Simulation summary

BEEF-vdW predicts that the (110) monoclinic Pt$_{2}$Ni$_{5}$Ga$_{2}$ surface in C2/m (13.5 Å film) has a work function Φ of 5.14 eV.
PBEsol gives the (010) monoclinic La$_{2}$Mo$_{2}$C$_{3}$ surface in C2/m (8.6 Å film) a work function Φ of 2.96 eV.
r2SCAN+D3(BJ) predicts that the neutral Sb vacancy (V$_{Sb}$) (site 3 of 3) in a sheet of BiSbSeTe$_{2}$ (30-atom cell) (remark: doubtful: the cell, or its vacuum, may be too small for this result) has a work function Φ of 5.32 eV.
optB88-vdW gives the (100) orthorhombic Hf$_{2}$ZrCN$_{2}$ surface in Immm (9.7 Å film) a work function Φ of 3.42 eV.
r²SCAN predicts that the (010) monoclinic Ca$_{3}$Al$_{2}$Ge$_{4}$ surface in C2/m (6.1 Å film) has a work function Φ of 3.79 eV.
r²SCAN gives the neutral Si vacancy (V$_{Si}$) (4-fold site) in a sheet of Si$_{2}$Te$_{3}$ (30-atom cell) a work function Φ of 4.73 eV.
LDA gives the (101) tetragonal BaSr$_{4}$Zn surface in P4/mmm (11.6 Å film) a work function Φ of 1.22 eV.
HISS gives the (100) orthorhombic SrMg$_{4}$Ga$_{2}$ surface in Cmmm (11.3 Å film) a work function Φ of 3.75 eV.
r²SCAN predicts that a neutral Ti-on-Te antisite (Ti$_{Te}$) (next to 3 Hf) in a sheet of Hf$_{2}$TiSe$_{2}$Te$_{4}$ (27-atom cell) (remark: doubtful) has a work function Φ of 4.36 eV.
HSE06 gives the (111) cubic TaH$_{2}$ surface in Fm$\bar{3}$m (15.6 Å film) a work function Φ of 3.98 eV.
HISS gives the (110) monoclinic Ti$_{6}$N$_{5}$ surface in C2/m (8.5 Å film) a work function Φ of 3.11 eV.
PBEsol predicts that a (001)-oriented film of RuIr$_{3}$Co (about 10 Å thick (on the ordered crystal's own axes), with Cu for the outermost Ir) has a work function Φ of 4.80 eV.